Computed values

The neutral point defect V_Se (next to 3 Ni) in a sheet of IrNi3Se8 (36-atom cell) was studied in r²SCAN, where its N(E) within ~0.4 eV of E_F equals 0.484 states/eV per atom. Within PBEsol+SOC, the point defect Pb_In (site 2 of 2) in RbScIn2Cl6 (R3) (1 in 6) (remark: doubtful: the moment doesn't fit the electron count, so bands are partly filled on this k-mesh) is found to have a total spin moment m_s of the cell of 0.511 μ_B, a maximum site-projected spin moment of 0.159 μ_B and a largest single-atom μ_orb (magnitude) of 0.088 μ_B. Within PET-OMat-S (machine-learned potential), the AuCu5Sn6(11-20) surface (P-31m) (7.2 Å film) is found to have a surface formation energy of 0.65 J m⁻². A (001) film of Ta3Mo4 (about 11 Å thick ({100} on the underlying cubic axes)) was studied in GGA-PBEsol, where its work function φ equals 4.00 eV. The (10-10) surface of Ta2W9Mo (P-3m1) (7.8 Å film) was studied in EAM (force field), where its surface formation energy equals 2.88 J m⁻². Pd substituting for Ni in NiSnSb (Pmn21) (1 in 8) was studied in vdW-DF, where its N(E) within ~0.4 eV of E_F equals 0.381 states/eV per atom. the BaGa(11-20) surface (P63/mmc) (11.2 Å film) was studied in GGA-PBEsol, where its N(E) within ~0.2 eV of E_F equals 0.946 states/eV per atom. Within rSCAN, a neutral Nb-on-Ta antisite in Li2TaNbO6 (Pmm2) (40-atom cell, from the pure elements) (remark: doubtful: it includes the strain energy of another functional's geometry) is found to have an energy of formation of 1.34 eV. Within HSE, Au substituting for Pd (next to 4 Hf and 8 Pd) in ScHfPd6 (P4/mmm) (1 in 24) (remark: doubtful) is found to have a ΔE_sub of 0.48 eV. The neutral point defect V_Si (next to 4 Ni and 6 Si) in TiNiSi4 (C2/m) (36-atom cell) was studied in r²SCAN, where its N(E) within ~0.4 eV of E_F equals 0.327 states/eV per atom. Within r2SCAN+D3(BJ), Sn2GeS2Se4 (C2/m) is found to have a directionally averaged hole effective mass (harmonic mean) of 0.529 mₑ. The neutral point defect V_S in FeCo2S4 (I41/amd) (28-atom cell) was studied in HSE, where its N(E) within ~0.4 eV of E_F equals 0.029 states/eV per atom, its spin polarisation in the vicinity of the Fermi level equals 37.76 %, its total spin moment m_s of the cell equals 16 μ_B and its maximum site-projected spin moment equals 3.504 μ_B. Within r²SCAN, YCuOSe (P4/nmm) is found to have a m_e* of 0.28 mₑ. Within optB88-vdW, the SrIrCuZn(11-20) surface (R3m) (10.7 Å film) is found to have a work function φ of 3.74 eV. The (010) surface of LaVOSe2 (C2/m) (5.8 Å film) was studied in r²SCAN, where its mean nearest-neighbour (NN) spacing equals 2.289 Å, its height difference between the highest and lowest nuclei in the film equals 4.484 Å and its shortest interatomic contact equals 1.707 Å. Within r²SCAN, Ge9Si2C (P3m1) is found to have an a of 3.856 Å and a unit-cell edge length c of 19.13 Å. Within GGA-PBEsol, the point defect Te_S in ordered LaSe0.5S0.5 (P4/mmm) (1 in 8) is found to have a N(E) within ~0.4 eV of E_F of 0.574 states/eV per atom. RbSbTe2 (R3m) was studied in PET-MAD-S 1.6 (machine-learned potential), where its lowest optical-branch frequency at the BZ center (negative for an imaginary mode) equals 42.48 cm^-1. Within LC-ωPBE, Cd3Hg2Se5 (Cm) is found to have a calculated maximum gap around the Fermi energy of 5.326 eV and a calculated E_gap (HOMO-LUMO) of 5.326 eV. Within r²SCAN, the LaHfRh2(1 1 0) surface (P4/mmm) (6.9 Å film) is found to have a work function φ of 3.23 eV. Within HSE, the (101) surface of La3Zn2 (I4/mmm) (7.3 Å film) is found to have a calculated band gap of 0.00 eV. The (100) surface of Sb2OS2 (Cmc21) (7.7 Å film) was studied in r²SCAN (remark: doubtful: the cells may differ in a second way, such as a distortion that only some of them made, so their differences needn't come from the stated change), where its CBM depth below vacuum equals 4.09 eV. Within r²SCAN, the neutral point defect V_B in Y2Pd6B (Fm-3m) (36-atom cell) is found to have a N(E) within ~0.4 eV of E_F of 0.269 states/eV per atom. Within HSE, the Li4BaBi2(10-10) surface (R-3m) (7.0 Å film) (remark: doubtful: the cells may differ in a second way, such as a distortion that only some of them made, so their differences needn't come from the stated change) is found to have a CBM depth below vacuum of 2.83 eV.